DFT results

formula, symmetry, method, Sn–neighbour distance averaged over the 4 closest atoms [Å], Ge–neighbour distance averaged over the 4 closest atoms [Å]
Sn2GeSi3N8, Pm, r²SCAN, 1.999, 1.846